First-principles data

## isolated system of one neutral lithium atom and one neutral nitrogen atom, lowest state found, E(AB) − E(A) − E(B)
scalar-relativistic MP2 results
remark: not checked against measurements
interaction energy (0.25 Å apart): 368.3 eV
interaction energy (0.3 Å apart): 243.2 eV
interaction energy (0.35 Å apart): 165.3 eV
interaction energy (0.4 Å apart): 115.4 eV
interaction energy (0.45 Å apart): 82.67 eV
interaction energy (0.5 Å apart): 60.85 eV

## isolated system of one neutral yttrium atom and one neutral cesium atom, lowest state found, E(AB) − E(A) − E(B)
scalar-relativistic r2SCAN results
remark: not checked against measurements
interaction energy (2.4 Å apart): 1.921 eV
interaction energy (2.6 Å apart): 0.737 eV
interaction energy (2.8 Å apart): 0.113 eV
interaction energy (3 Å apart): -0.229 eV
interaction energy (3.25 Å apart): -0.441 eV

## isolated system of one neutral rubidium atom and one neutral lutetium atom, lowest state found, E(AB) − E(A) − E(B)
scalar-relativistic ωB97M-V results
remark: not checked against measurements
interaction energy (1.4 Å apart): 46.04 eV
interaction energy (1.5 Å apart): 32.55 eV
interaction energy (1.6 Å apart): 23.23 eV
interaction energy (1.8 Å apart): 12.19 eV
interaction energy (2 Å apart): 6.534 eV
interaction energy (2.2 Å apart): 3.563 eV

## isolated system of one neutral fluorine atom and one neutral tin atom, lowest state found, E(AB) − E(A) − E(B)
scalar-relativistic r2SCAN results
remark: not checked against measurements
interaction energy (1.1 Å apart): 43.21 eV
interaction energy (1.2 Å apart): 23.78 eV
interaction energy (1.3 Å apart): 11.69 eV
interaction energy (1.4 Å apart): 4.307 eV
interaction energy (1.5 Å apart): -0.103 eV
interaction energy (1.6 Å apart): -2.662 eV

## isolated system of one neutral carbon atom and one neutral technetium atom, lowest state found, E(AB) − E(A) − E(B)
scalar-relativistic ωB97M-V results
remark: not checked against measurements
interaction energy (0.15 Å apart): 8533.3 eV
interaction energy (0.2 Å apart): 5020.6 eV
interaction energy (0.25 Å apart): 3216.3 eV
interaction energy (0.3 Å apart): 2119.8 eV
interaction energy (0.35 Å apart): 1440.2 eV
interaction energy (0.4 Å apart): 1009.8 eV

## an isolated pair of neutral Sn and Re atoms, lowest electronic state found, relative to the separate atoms
scalar-relativistic LDA results
remark: not checked against measurements; lacks spin-orbit coupling, which matters here
interaction energy (1.1 Å apart): 181.4 eV
interaction energy (1.2 Å apart): 117.4 eV
interaction energy (1.3 Å apart): 76.20 eV
interaction energy (1.4 Å apart): 49.63 eV
interaction energy (1.5 Å apart): 31.85 eV
interaction energy (1.6 Å apart): 19.90 eV

## B + B system (two neutral atoms in free space), lowest state found, E(AB) − E(A) − E(B)
scalar-relativistic ωB97M-V results
remark: not checked against measurements
interaction energy (0.6 Å apart): 52.09 eV
interaction energy (0.7 Å apart): 34.09 eV
interaction energy (0.8 Å apart): 21.97 eV
interaction energy (0.9 Å apart): 13.40 eV
interaction energy (1 Å apart): 7.711 eV
interaction energy (1.1 Å apart): 3.035 eV

## isolated system of one neutral oxygen atom and one neutral calcium atom, lowest state found, E(AB) − E(A) − E(B)
scalar-relativistic CCSD(T) results
remark: not checked against measurements
interaction energy (0.35 Å apart): 1032.1 eV
interaction energy (0.4 Å apart): 753.2 eV
interaction energy (0.45 Å apart): 566.6 eV
interaction energy (0.5 Å apart): 428.3 eV
interaction energy (0.6 Å apart): 238.6 eV
interaction energy (0.7 Å apart): 131.5 eV

## an isolated pair of neutral Sr and Mo atoms, lowest electronic state found, relative to the separate atoms
scalar-relativistic r2SCAN results
remark: not checked against measurements
interaction energy (0.3 Å apart): 9804.8 eV
interaction energy (0.4 Å apart): 4656.3 eV
interaction energy (0.45 Å apart): 3336.0 eV
interaction energy (0.5 Å apart): 2380.1 eV
interaction energy (0.6 Å apart): 1309.8 eV
interaction energy (0.7 Å apart): 786.1 eV

## isolated system of one neutral zirconium atom and one neutral lead atom, lowest state found, E(AB) − E(A) − E(B)
scalar-relativistic LDA results
remark: not checked against measurements
interaction energy (0.8 Å apart): 733.8 eV
interaction energy (0.9 Å apart): 450.1 eV
interaction energy (1 Å apart): 284.6 eV

## isolated system of one neutral rubidium atom and one neutral iodine atom, lowest state found, E(AB) − E(A) − E(B)
scalar-relativistic CCSD(T) results
remark: not checked against measurements
interaction energy (2.6 Å apart): -2.146 eV

## isolated system of one neutral sodium atom and one neutral tantalum atom, lowest state found, E(AB) − E(A) − E(B)
scalar-relativistic MP2 results
remark: not checked against measurements; lacks spin-orbit coupling, which matters here
interaction energy (0.9 Å apart): 138.6 eV
interaction energy (1 Å apart): 91.45 eV
interaction energy (1.1 Å apart): 61.33 eV
interaction energy (1.2 Å apart): 41.28 eV
interaction energy (1.3 Å apart): 27.25 eV
interaction energy (1.4 Å apart): 18.20 eV

## isolated system of one neutral lithium atom and one neutral palladium atom, lowest state found, E(AB) − E(A) − E(B)
scalar-relativistic PBE0 results
remark: not checked against measurements
interaction energy (1.4 Å apart): 2.709 eV
interaction energy (1.5 Å apart): 1.266 eV
interaction energy (1.6 Å apart): 0.294 eV
interaction energy (1.8 Å apart): -0.814 eV

## isolated system of one neutral sodium atom and one neutral ruthenium atom, lowest state found, E(AB) − E(A) − E(B)
scalar-relativistic CCSD(T) results
remark: not checked against measurements
interaction energy (1.2 Å apart): 34.63 eV
interaction energy (1.3 Å apart): 22.04 eV
interaction energy (1.4 Å apart): 14.15 eV
interaction energy (1.5 Å apart): 9.282 eV
interaction energy (1.6 Å apart): 6.259 eV
interaction energy (1.8 Å apart): 2.349 eV

## isolated system of one neutral titanium atom and one neutral bismuth atom, lowest state found, E(AB) − E(A) − E(B)
scalar-relativistic PBE0 results
remark: not checked against measurements; lacks spin-orbit coupling, which matters here
interaction energy (1.8 Å apart): 7.108 eV
interaction energy (2 Å apart): 1.949 eV
interaction energy (2.2 Å apart): -0.426 eV
interaction energy (2.4 Å apart): -1.407 eV

## isolated system of one neutral hydrogen atom and one neutral lanthanum atom, lowest state found, E(AB) − E(A) − E(B)
scalar-relativistic LDA results
remark: not checked against measurements
interaction energy (0.6 Å apart): 86.72 eV
interaction energy (0.7 Å apart): 53.15 eV
interaction energy (0.8 Å apart): 32.64 eV
interaction energy (0.9 Å apart): 19.93 eV
interaction energy (1 Å apart): 11.93 eV
interaction energy (1.1 Å apart): 6.792 eV

## an isolated pair of neutral Sr and Hg atoms, lowest electronic state found, relative to the separate atoms
scalar-relativistic CCSD(T) results
remark: not checked against measurements
interaction energy (0.45 Å apart): 5003.8 eV
interaction energy (0.5 Å apart): 3557.4 eV
interaction energy (0.6 Å apart): 1931.5 eV
interaction energy (0.7 Å apart): 1133.3 eV
interaction energy (0.8 Å apart): 687.5 eV
interaction energy (0.9 Å apart): 422.9 eV

## isolated system of one neutral yttrium atom and one neutral indium atom, lowest state found, E(AB) − E(A) − E(B)
scalar-relativistic CCSD(T) results
remark: not checked against measurements
interaction energy (1.5 Å apart): 32.95 eV
interaction energy (1.6 Å apart): 22.88 eV
interaction energy (1.8 Å apart): 11.07 eV
interaction energy (2 Å apart): 5.100 eV

## an isolated pair of neutral Ga and Pt atoms, lowest electronic state found, relative to the separate atoms
scalar-relativistic MP2 results
remark: not checked against measurements; lacks spin-orbit coupling, which matters here
interaction energy (1.6 Å apart): 6.354 eV
interaction energy (1.8 Å apart): -1.073 eV
interaction energy (2 Å apart): -3.606 eV

## isolated system of one neutral fluorine atom and one neutral chlorine atom, lowest state found, E(AB) − E(A) − E(B)
scalar-relativistic MP2 results
remark: not checked against measurements
interaction energy (0.8 Å apart): 73.20 eV
interaction energy (0.9 Å apart): 39.48 eV
interaction energy (1 Å apart): 20.50 eV
interaction energy (1.1 Å apart): 9.703 eV
interaction energy (1.2 Å apart): 3.558 eV
interaction energy (1.3 Å apart): 0.125 eV

## isolated system of one neutral chromium atom and one neutral barium atom, lowest state found, E(AB) − E(A) − E(B)
scalar-relativistic ωB97M-V results
remark: not checked against measurements
interaction energy (1.3 Å apart): 44.91 eV
interaction energy (1.4 Å apart): 29.43 eV
interaction energy (1.5 Å apart): 19.34 eV
interaction energy (1.6 Å apart): 12.74 eV
interaction energy (1.8 Å apart): 5.756 eV
interaction energy (2 Å apart): 2.825 eV

## isolated system of one neutral technetium atom and one neutral mercury atom, lowest state found, E(AB) − E(A) − E(B)
scalar-relativistic CCSD(T) results
remark: not checked against measurements
interaction energy (0.4 Å apart): 7830.2 eV
interaction energy (1 Å apart): 276.2 eV
interaction energy (1.1 Å apart): 176.4 eV
interaction energy (1.2 Å apart): 115.4 eV
interaction energy (1.3 Å apart): 77.04 eV
interaction energy (1.4 Å apart): 52.25 eV

## an isolated pair of neutral Zn and Te atoms, lowest electronic state found, relative to the separate atoms
scalar-relativistic CCSD(T) results
remark: not checked against measurements
interaction energy (1.3 Å apart): 41.21 eV
interaction energy (1.4 Å apart): 26.32 eV
interaction energy (1.5 Å apart): 16.67 eV
interaction energy (1.6 Å apart): 10.31 eV
interaction energy (1.8 Å apart): 3.337 eV
interaction energy (2 Å apart): 0.415 eV

## isolated system of one neutral ruthenium atom and one neutral cadmium atom, lowest state found, E(AB) − E(A) − E(B)
scalar-relativistic CCSD(T) results
remark: not checked against measurements
interaction energy (1.5 Å apart): 27.73 eV
interaction energy (1.6 Å apart): 18.53 eV
interaction energy (1.8 Å apart): 7.626 eV
interaction energy (2 Å apart): 2.782 eV
interaction energy (2.2 Å apart): 0.813 eV
interaction energy (2.4 Å apart): -0.097 eV

## isolated system of one neutral potassium atom and one neutral rubidium atom, lowest state found, E(AB) − E(A) − E(B)
scalar-relativistic LDA results
remark: not checked against measurements
interaction energy (2 Å apart): 4.662 eV
interaction energy (2.2 Å apart): 2.320 eV
interaction energy (2.4 Å apart): 1.111 eV
interaction energy (2.6 Å apart): 0.448 eV
interaction energy (2.8 Å apart): 0.045 eV
interaction energy (3 Å apart): -0.223 eV

## isolated system of one neutral lithium atom and one neutral argon atom, lowest state found, E(AB) − E(A) − E(B)
scalar-relativistic CCSD(T) results
remark: not checked against measurements
interaction energy (0.25 Å apart): 910.5 eV
interaction energy (0.3 Å apart): 632.6 eV
interaction energy (0.35 Å apart): 448.9 eV
interaction energy (0.4 Å apart): 324.7 eV
interaction energy (0.45 Å apart): 239.8 eV
interaction energy (0.5 Å apart): 181.1 eV

## isolated system of one neutral titanium atom and one neutral mercury atom, lowest state found, E(AB) − E(A) − E(B)
scalar-relativistic MP2 results
remark: not checked against measurements
interaction energy (1.6 Å apart): 15.88 eV
interaction energy (1.8 Å apart): 7.692 eV
interaction energy (2 Å apart): 3.647 eV
interaction energy (2.2 Å apart): 1.712 eV
interaction energy (2.4 Å apart): 0.853 eV
interaction energy (2.6 Å apart): 0.326 eV

## isolated system of one neutral chromium atom and one neutral molybdenum atom, lowest state found, E(AB) − E(A) − E(B)
scalar-relativistic CCSD(T) results
remark: not checked against measurements
interaction energy (0.8 Å apart): 290.1 eV
interaction energy (0.9 Å apart): 163.7 eV
interaction energy (1 Å apart): 93.78 eV
interaction energy (1.1 Å apart): 53.26 eV
interaction energy (1.8 Å apart): -1.503 eV
interaction energy (2 Å apart): -1.514 eV

## Au + Au system (two neutral atoms in free space), lowest state found, E(AB) − E(A) − E(B)
scalar-relativistic Hartree-Fock results
remark: not checked against measurements
interaction energy (1.6 Å apart): 28.56 eV
interaction energy (1.8 Å apart): 11.31 eV
interaction energy (2 Å apart): 3.689 eV
interaction energy (2.2 Å apart): 0.541 eV
interaction energy (2.4 Å apart): -0.585 eV

## isolated system of one neutral zirconium atom and one neutral niobium atom, lowest state found, E(AB) − E(A) − E(B)
scalar-relativistic Hartree-Fock results
remark: not checked against measurements
interaction energy (0.7 Å apart): 812.3 eV
interaction energy (0.8 Å apart): 505.8 eV
interaction energy (0.9 Å apart): 315.5 eV
interaction energy (1 Å apart): 197.7 eV
interaction energy (1.1 Å apart): 124.2 eV
interaction energy (1.2 Å apart): 78.39 eV

## isolated system of one neutral argon atom and one neutral tungsten atom, lowest state found, E(AB) − E(A) − E(B)
scalar-relativistic PBE0 results
remark: not checked against measurements; lacks spin-orbit coupling, which matters here
interaction energy (1 Å apart): 142.8 eV
interaction energy (1.1 Å apart): 93.28 eV
interaction energy (1.2 Å apart): 62.25 eV
interaction energy (1.3 Å apart): 41.71 eV
interaction energy (1.4 Å apart): 27.98 eV
interaction energy (1.5 Å apart): 18.79 eV

## isolated system of one neutral potassium atom and one neutral tantalum atom, lowest state found, E(AB) − E(A) − E(B)
scalar-relativistic CCSD(T) results
remark: not checked against measurements
interaction energy (0.45 Å apart): 2569.9 eV
interaction energy (0.5 Å apart): 1837.9 eV
interaction energy (0.6 Å apart): 1011.0 eV
interaction energy (0.7 Å apart): 596.9 eV
interaction energy (0.8 Å apart): 362.4 eV
interaction energy (0.9 Å apart): 225.2 eV